Computed values

Q: What does B2GP-PLYP-D3(BJ)//ωB97X-D3(BJ) give for the gas-phase dissociative electron attachment e⁻ + GaMe2(OEt) → GaMe2⁻ + OEt (remark: not checked against measurements; a structure keeps a stray imaginary mode)?
A: The 0 K thermochemical threshold energy is 3.19 eV.

Task: estimate the r2SCAN-D4//ωB97X-D3(BJ) result for the gas-phase dissociative electron attachment e⁻ + ZnMe(OtBu) → Zn(OtBu) + CH3⁻ (remark: not checked against measurements).
Answer: 0 K thermochemical threshold energy 3.13 eV

Task: estimate the ωB97M-V//ωB97X-D3(BJ) result for the reaction IrHCl₂(g) + e⁻ → IrHCl⁺(g) + Cl(g) + 2e⁻ (remark: not checked against measurements).
Answer: 0 K thermochemical threshold energy 12.76 eV

Q: What does PBE0-D3(BJ)//ωB97X-D3(BJ) give for the gas-phase dissociative electron attachment e⁻ + MoCp(CO)(NO) → Mo(CO)(NO) + Cp⁻ (remark: not checked against measurements; the double hybrid and the other functionals disagree; a ground state's spin is unsure)?
A: The 0 K thermochemical threshold energy is 2.68 eV.

Task: estimate the PBE0-D3(BJ)//ωB97X-D3(BJ) result for the gas-phase dissociative ionization e⁻ + InCl2(OSiH3) → InCl2 + SiH3O⁺ (rearranged) + 2 e⁻ (remark: not checked against measurements).
Answer: 0 K thermochemical threshold energy 9.74 eV

Task: estimate the PBE0-D3(BJ)//ωB97X-D3(BJ) result for the gas-phase ion-pair formation e⁻ + TiI3 → TiI2⁺ + I⁻ + e⁻ (remark: not checked against measurements).
Answer: 0 K thermochemical threshold energy 7.77 eV

Q: What does ωB97M-V//ωB97X-D3(BJ) give for the gas-phase dissociative electron attachment e⁻ + GeMe2(NH2)2 → GeMe2(NH2) + NH2⁻ (remark: not checked against measurements)?
A: The 0 K thermochemical threshold energy is 3.05 eV.

Q: What does r2SCAN-D4//ωB97X-D3(BJ) give for the gas-phase dissociative electron attachment e⁻ + AsH2(vinyl) → AsH(vinyl)⁻ + H (remark: not checked against measurements)?
A: The 0 K thermochemical threshold energy is 1.59 eV.

Task: estimate the B2GP-PLYP-D3(BJ)//ωB97X-D3(BJ) result for the gas-phase dissociative electron attachment e⁻ + Al(NH2) → Al + NH2⁻ (remark: not checked against measurements).
Answer: 0 K thermochemical threshold energy 3.68 eV

Q: What does PBE0-D3(BJ)//ωB97X-D3(BJ) give for the gas-phase dissociative electron attachment e⁻ + MoO2Cl2(NMe3) → MoOCl2(NMe3) + O⁻ (remark: not checked against measurements; a ground state's spin is unsure)?
A: The 0 K thermochemical threshold energy is 3.99 eV.

Task: estimate the PBE0-D3(BJ)//ωB97X-D3(BJ) result for the gas-phase dissociative electron attachment e⁻ + Sn(tBu) → Sn⁻ + tBu (remark: not checked against measurements).
Answer: 0 K thermochemical threshold energy 0.43 eV

Task: estimate the ωB97M-V//ωB97X-D3(BJ) result for O⁺ fragment ion production via e⁻ + COBr → CBr + O⁺ + 2e⁻ in the gas phase (remark: not checked against measurements; unsure, as CCSD(T) disagrees).
Answer: 0 K thermochemical threshold energy 21.45 eV